Simulation summary

We ran HISS on vacant O site near the boundary between non-crystalline HfO₂ and non-crystalline Al₂O₃ (d = 1.9 Å from interface 1 into a-HfO₂, local coordination 3 × Hf) (remark: one site in one model; a metastable level in HSE06; the same calculation in HSE06 missed its lab check) and found that its +1/0 trap level above the valence band edge of amorphous HfO₂ is 4.50 eV, its 0/-1 trap level above the valence band edge of amorphous HfO₂ is 5.22 eV and its -1/-2 trap level above the valence band edge of amorphous HfO₂ is 5.06 eV.